Computed values

Calculations on a B atom (in BCl2; bonded to 2 Cl, and to C of the surface) of reacted BCl3 (split into CH3BCl2 (with CH3 from the slab, with no bond to the surface) and Cl (on Si)) on amorphous SiO2 bearing 2.1 trimethylsiloxy (OSiMe3) groups and 2.1 OH per nm² (θ = 0.69 nm⁻²) with r2SCAN+rVV10 (remark: one small patch, and a learned potential made the glass; the surface is metastable, as it has a lower form; other products may be lower) yield a bond length B-Cl of 1.76 Å, a bond length B-C (to the surface) of 1.55 Å and a height above the adsorbate-free surface's top heavy atom of -0.3 Å.